DFT results

| Crystal | Space group | Case | Functional | Remark | Result |
|---|---|---|---|---|---|
| SnGe6 | P-1 | neutral Vac_{Sn}, 28-atom cell, Ge-rich | DFT (PBEsol) | - | formation energy 2.1 eV |
| YAuBi2 | P4/mmm | Sn substituting for Bi, 1 in 16 | optB88-vdW | - | density of states within about 0.4 eV of the Fermi level 0.473 states/eV per atom |
| Mg3Al2Se6 | R3 | neutral Al_{i}, 33-atom cell | DFT-LDA | doubtful | net spin moment of the cell 0.333 μB; largest spin moment on one atom 0.156 μB |
| CuSiO3 | Pmma | - | mTASK | not the ground state | largest spin moment on one atom 0.707 μB |
| Fe2Al3Si | Fd-3m | Ge_{Al}, 1 in 12 | r2SCAN meta-GGA | - | density of states within about 0.4 eV of the Fermi level 0.522 states/eV per atom |
| ilmenite NiTiO3 | R-3 | Ir substituting for Ti, 1 in 8 | PBEsol+DMFT | not the ground state | largest lasting moment of a d shell in the paramagnet 1.844 μB; largest instantaneous moment of a d shell 1.891 μB |
| Ta2Ru(110) slab | P4/mmm | 9.0 Å film | AM05 | - | work function 4.1 eV |
| Sr2ScZrO6(010) slab | P2_1/c | 11.6 Å film | HSE06 hybrid DFT | doubtful: it includes the strain energy of another functional's geometry | surface energy 1.0 J/m2 |